Computed values

α-cristobalite SiO$_{2}$(101) surface with 4.9 single silanol groups/nm², reaction Zn-O-H* + SiH3(NiPr2) → Zn-O-SiH3* + HNiPr2 (next cycle's ligand exchange; following O-H* + ZnMe2 → O-ZnMe* + CH4 and then O-ZnMe* + H2O → O-Zn(OH)* + CH4; the grafted Zn is bonded to one O and one OH of the surface), 1.63 nm² surface cell by transition-state theory on HSE06-D3(BJ)//r2SCAN+rVV10 (remark: r2SCAN+rVV10 missed its lab check on barriers; a barrierless path may exist; a lower path may exist; the reference surface relaxed to a lower form) -> log10 of the rate constant of crossing the barrier in s⁻¹ (from the adsorbed state, 100 °C) 4.7, log10 of the rate constant of crossing the barrier in s⁻¹ (from the adsorbed state, 200 °C) 6.3, log10 of the rate constant of crossing the barrier in s⁻¹ (from the adsorbed state, 300 °C) 7.4, log10 of the rate constant of crossing the barrier in s⁻¹ (from the adsorbed state, 400 °C) 8.1
unmodified ($\bar{1}$11) face of monoclinic-phase ZrO$_{2}$, etch step *ZrF + HF(g) → *ZrF-F + H (on 1 O), where F is shared with Zr (HF splitting its H-F bond; once the site has reacted with 1 HF), surface unit cell of 1.33 nm² by RPBE//r2SCAN+rVV10 (remark: not checked against measurements) -> adsorption energy before reaction (negative if bound) -0.63 eV, reaction energy (from the separated reactants to the product) -0.77 eV